DFT results

| Crystal | Symmetry | Case | Theory | Remark | Result | expt. |
|---|---|---|---|---|---|---|
| orthorhombic Au₃In(100) slab | Pmmn | 9.4 Å film | LDA (VWN) | - | theoretical band gap 0.00 eV | - |
| hexagonal Sn₂GeSi₃C₆ | P-62m | - | rVV10 | doubtful: the cell and its end members may not have kept one structure | formation energy referenced to the P-6m2 phases of GeSiC₂ and SnSiC₂ -26.12 meV atom⁻¹ | - |
| half-Heusler MnNiAs(110) slab | - | 10.0 Å film | DFT-LDA | doubtful: the average over energy may be far from the value at the Fermi level itself, and can even change the other way | spin polarisation of the electronic states near the Fermi level 65.03 % | - |
| hexagonal Ti₂AlN(11-20) slab | P6₃/mmc | 7.4 Å film | GGA-PBEsol | - | workfunction 3.38 eV | - |
| trigonal PdAuSn₂ | P-3m1 | - | GGA-PBEsol | - | cell volume per atom 20.9 Å3/atom | - |
| trigonal In₆AsSb₅ | P3m1 | neutral indium vacancy (V_In) (site 1 of 6), 36-atom cell, from the pure elements | PET-OMat-S (machine-learned potential) | - | defect formation energy 2.14 eV | - |
| monoclinic In₃TeSeS | Cm | - | PET-MAD-S 1.6+D3(BJ) (machine-learned potential) | - | frequency of the lowest Γ-point optical mode (negative values denote imaginary frequencies) 34.71 cm^-1 | - |
| KO4Br | I41/a | (001) surface, 6.5 Å film | GGA-PBEsol | - | electron affinity χ 4.27 eV | - |
| trigonal LiAg₂(0001) slab | P-3m1 | 13.7 Å film | rSCAN | - | theoretical band gap 0.00 eV | - |
| orthorhombic HfV₃(010) slab | Cmmm | 9.2 Å film | GGA-PBE | - | workfunction 4.21 eV | - |
| hcp Ni | P63/mmc | (10-10) surface, 12.9 Å film | EAM (force field) | - | surface energy 1.86 J m-2 | Ni (Fm-3m): mean surface energy 2.28 J/m² (solid-vapor surface) |
| GaInAlN3 | C2/m | - | PET-OMAD-S (machine-learned potential) | - | E_f -0.37 eV/atom | - |
| monoclinic LaYC₂I₂ | Cm | two-dimensional structure, 1 layer | MACE-MPA-0 (machine-learned potential) | doubtful: it includes the strain energy of another functional's geometry | E_f -1.00 eV/atom | - |
| tantalum monocarbide (TaC) | - | (110)-oriented film, about 9 Å thick, with Hf for the outermost Ta | GGA-PBEsol | - | average distance from each atom to its closest neighbor 2.183 angstrom; distance between the outermost atomic planes 7.812 angstrom; nearest-neighbour distance from a substitution site to the rest of the slab 2.183 angstrom | - |
| orthorhombic CrTiHfN₃(010) slab | Imm2 | 4.3 Å film | HSE03 | doubtful: this k-mesh is coarse for a metal | workfunction 2.79 eV | - |
| monoclinic La₂CdSnO₆ | P2₁/c | - | MACE-MPA-0+D3(BJ) (machine-learned potential) | - | cell volume per atom 14.3 Å3/atom | - |
| monoclinic Ge₂SnSi₃N₈ | Pm | - | GGA-PBEsol | - | theoretical density 4.586 g/cm3; average distance from each atom to its closest neighbor 1.784 angstrom; unit-cell parameter a 7.812 angstrom; cell length b 3.046 angstrom; cell length c 7.945 angstrom; ∠(a, c) of the conventional cell 118.2 ° | - |
| rhombohedral In₂CS(11-20) slab | R3m | 9.6 Å film | PBE0 | - | E_vac − E_VBM 5.40 eV | - |
| Al2Cu | P-3m1 | neutral Cu vacancy, 27-atom cell | GGA-PBEsol | - | avg. 1NN radial relaxation around the defect (+ outward, − inward) -0.007 angstrom; maximum atomic displacement in the host lattice 0.087 angstrom | - |
| orthorhombic CSi₇ | Amm2 | - | r²SCAN | - | average DOS within approximately ±0.4 eV of the Fermi level 0.082 states/eV per atom | - |
| tetragonal boron monophosphide (BP) | I-4m2 | neutral phosphorus on the boron site (P_B), under +1.5% of biaxial strain in the (001) plane, 32-atom cell, B-rich | DFT-LDA | doubtful: it includes the strain energy of another functional's geometry | defect formation energy 3.81 eV | - |
| body-centered cubic potassium metal(001) slab | - | 15.6 Å film | r²SCAN+rVV10 | doubtful: the k-mesh, or the interpolation on it, may be too coarse | average DOS within approximately ±0.2 eV of the Fermi level 0.909 states/eV per atom | - |
| rhombohedral Mg₂TiSiO₆ | R3 | neutral magnesium vacancy (V_Mg) (site 2 of 2), 40-atom cell | RPBE | - | total spin magnetic moment of the cell 2 Bohr magnetons; maximum local spin moment 0.229 Bohr magnetons | - |
| chalcopyrite-type LiPN₂(110) slab | - | 9.7 Å film | r²SCAN | - | electron affinity χ 3.01 eV | - |